Formula  System  Functional  Remark  Total electron-impact ionization cross section at 50 eV [Å²]  Total electron-impact ionization cross section at 70 eV [Å²]  Total electron-impact ionization cross section at 100 eV [Å²]  Total electron-impact ionization cross section at 200 eV [Å²]  Total electron-impact ionization cross section at 500 eV [Å²]  Total electron-impact ionization cross section at 1000 eV [Å²]
gaseous Co(C2Me2)(CO)(NO)  name: (2-butyne)(carbonyl)(nitrosyl)cobalt  binary-encounter-Bethe (BEB) theory on Hartree-Fock orbitals with an ωB97M-V threshold  not checked against measurements; its ionization threshold is unsure; Hartree-Fock's electronic state may differ from DFT's; spin-contaminated  14.7  16.3  16.7  14.3  8.99  5.63
gaseous VMe2  name: dimethylvanadium  binary-encounter-Bethe (BEB) theory on Hartree-Fock orbitals with an ωB97M-V threshold  not checked against measurements; Hartree-Fock's electronic state may differ from DFT's  10.2  10.6  10.3  8.15  4.83  2.94
gaseous RuMe4  name: tetramethylruthenium  binary-encounter-Bethe (BEB) theory on Hartree-Fock orbitals with an ωB97M-V threshold  not checked against measurements; Hartree-Fock's electronic state may differ from DFT's; may be too high, from the shift of the highest orbital  19.4  20.1  19.3  15.2  8.87  5.36
gaseous RuCp(SiH3)(CO)  name: carbonyl(cyclopentadienyl)(silyl)ruthenium  binary-encounter-Bethe (BEB) theory on Hartree-Fock orbitals with an ωB97M-V threshold  not checked against measurements; Hartree-Fock's electronic state may differ from DFT's  21.2  22.5  22.0  17.6  10.4  6.33
gaseous Rh(NMe2)2  name: bis(dimethylamido)rhodium  binary-encounter-Bethe (BEB) theory on Hartree-Fock orbitals with an ωB97M-V threshold  not checked against measurements; its ionization threshold is unsure; Hartree-Fock's electronic state may differ from DFT's  19.6  20.9  20.6  16.6  9.93  6.06
gaseous ZrMeF2  name: difluoro(methyl)zirconium  binary-encounter-Bethe (BEB) theory on Hartree-Fock orbitals with an ωB97M-V threshold  not checked against measurements; Hartree-Fock's electronic state may differ from DFT's  8.01  8.79  8.88  7.50  4.66  2.90
gaseous La(OH)  name: hydroxolanthanum  binary-encounter-Bethe (BEB) theory on Hartree-Fock orbitals with an ωB97M-V threshold  not checked against measurements; its ionization threshold is unsure; Hartree-Fock's electronic state may differ from DFT's  9.88  9.41  8.52  6.27  3.53  2.11
gaseous Ru(CO)3(PH3)  name: tricarbonyl(phosphine)ruthenium  binary-encounter-Bethe (BEB) theory on Hartree-Fock orbitals with an ωB97M-V threshold  not checked against measurements; Hartree-Fock's electronic state may differ from DFT's  16.2  17.5  17.5  14.5  8.82  5.43
gaseous SrCp  name: (cyclopentadienyl)strontium  binary-encounter-Bethe (BEB) theory on Hartree-Fock orbitals with an ωB97M-V threshold  not checked against measurements  16.3  16.1  14.9  11.1  6.24  3.73
gaseous Al(MeCp)  name: (methylcyclopentadienyl)aluminium  binary-encounter-Bethe (BEB) theory on Hartree-Fock orbitals with an ωB97M-V threshold  not checked against measurements  16.3  16.7  15.9  12.2  7.01  4.21
gaseous MoF  name: molybdenum monofluoride  binary-encounter-Bethe (BEB) theory on Hartree-Fock orbitals with an ωB97M-V threshold  not checked against measurements; Hartree-Fock's electronic state may differ from DFT's  5.80  6.15  6.09  5.07  3.13  1.94
gaseous Co(allyl)  name: (allyl)cobalt  binary-encounter-Bethe (BEB) theory on Hartree-Fock orbitals with an ωB97M-V threshold  not checked against measurements; its ionization threshold is unsure; Hartree-Fock's electronic state may differ from DFT's  10.6  11.2  11.1  9.30  5.82  3.65
gaseous GeMe2(NMe2)  name: (dimethylamido)dimethylgermanium  binary-encounter-Bethe (BEB) theory on Hartree-Fock orbitals with an ωB97M-V threshold  not checked against measurements  16.5  17.3  16.7  13.0  7.52  4.53
gaseous Fe(CO)  name: carbonyliron  binary-encounter-Bethe (BEB) theory on Hartree-Fock orbitals with an ωB97M-V threshold  not checked against measurements; Hartree-Fock's electronic state may differ from DFT's; a ground state's spin is unsure  6.37  6.67  6.58  5.53  3.50  2.21
gaseous Cu(CO)2  name: dicarbonylcopper  binary-encounter-Bethe (BEB) theory on Hartree-Fock orbitals with an ωB97M-V threshold  not checked against measurements; Hartree-Fock's electronic state may differ from DFT's  7.08  7.92  8.20  7.36  4.94  3.20
gaseous Fe(CO)4(CNMe)  name: tetracarbonyl(methyl isocyanide)iron  binary-encounter-Bethe (BEB) theory on Hartree-Fock orbitals with an ωB97M-V threshold  not checked against measurements; its ionization threshold is unsure; Hartree-Fock's electronic state may differ from DFT's  16.2  18.4  19.1  16.8  10.7  6.73